DD-PBE0 gives N on O's site in amorphous InGaZnO4 of low density (4.75 g/cm³) (at an O site originally bonded to Ga at 1.88 Å, Zn at 2.01 Å, In at 2.26 Å, In at 2.45 Å) (remark: a learned potential made the glass; not checked against measurements, and a related check on crystals missed; a single hole may be bound too weakly; one site in one model) an effective correlation energy U of -0.56 eV.